{"compound": "reaction H2* + O* → OH* + H* on Ru(10-15) precovered with 8.9 O per nm²", "system": "1.35 nm² cell", "method": "optB88-vdW//rev-vdW-DF2", "remark": "not checked against measurements; the layer rearranges into a higher form than its reference, and a lower one may exist; the search may have missed a lower arrangement of the layer", "reaction energy (each species adsorbed separately) [eV]": -0.81}
{"compound": "splitting of CH3OH* into CH3* and OH* on the (110) face of molybdenum with preadsorbed fluorine at 10.7 × 10¹⁴ cm⁻²", "system": "1.12 nm² cell", "method": "optB88-vdW//rev-vdW-DF2", "remark": "not checked against measurements; the layer rearranges into a lower form than its reference; the layer has a lower arrangement that the search missed", "reaction energy (each species adsorbed separately) [eV]": -1.29}
{"compound": "loss of one H atom from adsorbed CH3CH2I to the Rh(111) surface, leaving CH3CHI* and H*", "method": "rev-vdW-DF2", "remark": "not checked against measurements", "reaction energy (each species adsorbed separately) [eV]": 1.53}
{"compound": "a-SiO2 (4.1 Si-CH3/nm²)", "system": "reaction MoOCl4 → MoOCl4* (with its Mo=O added across a bond of the surface's Si, which opens), 1.45 nm² cell", "method": "optB88-vdW//r²SCAN+rVV10", "remark": "not checked against measurements; may include the release of crowding strain; one patch of a glass that a learned potential made; the slab may have a lower form", "reaction energy (from the separated reactants to the adsorbed products) [eV]": 0.09}
{"compound": "reaction Ir(hfac)(CO)2* + O* → Ir(CF3C(O)CC(CF3)O)(CO)2* + OH* on Ir(211)", "system": "hfac: hexafluoroacetylacetonate", "method": "optB88-vdW//rev-vdW-DF2", "remark": "this method puts whole depositions too far uphill", "reaction energy (each species adsorbed separately) [eV]": 0.23}